First-principles data

- monoclinic ordered SnS₁.₇₅Se₀.₂₅ [Cm]: r²SCAN+D3(BJ) volume 23.5 Å³ per atom
- orthorhombic intermetallic MnFeCo₂Ni₈ [Fmm2]: MACE-MPA-0 (machine-learned potential) volume 11.2 Å³ per atom
- cubic cadmium selenide (CdSe) [Fm-3m], at 2 GPa: r²SCAN (remark: without LO-TO splitting) top zone-centre optical mode 104 1/cm [observed: CdSe (P63mc) at ambient pressure: zone-centre TO phonon 5.13 THz]
- trigonal TeAsBr [P3m1]: LDA ΔEf -0.39 eV per atom
- trigonal potassium lead iridium hydride (KPbIrH₆) [P3m1]: TASK me* 0.72 m0
- hexagonal intermetallic PtAuAg₂ [P-6m2]: GGA-PBEsol N(E) within ~0.2 eV of EF 0.327 states/eV per atom, Fermi-surface average of vF 9.634 10⁵ m/s, Hill-averaged shear modulus GH 47.36 GPa, isotropic Young's modulus in the Voigt–Reuss–Hill (VRH) scheme 130.1 GPa, C11 257.8 GPa, C12 146.4 GPa
- trigonal Cd₅HgS₅Se [P3m1]: HSE calculated minimum vertical band gap 1.136 eV
- orthorhombic In₂Ga₂P₃Bi [Cmm2]: HSE calculated band gap 0.25 eV
- Bi2CuO4 [P4/ncc]: r²SCAN (remark: not the ground state) ΔEf -1.16 eV per atom
- tetragonal Ca₄BiSe₂I [I4/mmm]: GGA-PBEsol lowest zone-center optical phonon frequency (negative if imaginary) 54.91 1/cm
- tetragonal intermetallic BaMn₂Sn₂ [I4/mmm]: GGA-PBEsol ΔEf -0.14 eV per atom
- orthorhombic lanthanum cadmium nickel oxide (La₄CdNiO₄) [Cmmm]: GGA-PBEsol volume 21.0 Å³ per atom
- cubic intermetallic MoNiAl₂ [Fm-3m], (001) in-plane biaxial strain of +1%: LDA volume 12.9 Å³ per atom
- orthorhombic gallium telluride (GaTe) [Fmm2]: r²SCAN+D3(BJ) ΔEf -0.41 eV per atom [observed: GaTe (C2/m): formation enthalpy -78 kJ/mol (298 K, calorimetry)]
- tetragonal potassium lithium copper oxide (KLi₂CuO₂) [I4/mmm]: SevenNet-l3i5 (machine-learned potential) (remark: without LO-TO splitting) top zone-centre optical mode 670 1/cm
- double perovskite strontium aluminum niobate: LAK volume 12.2 Å³ per atom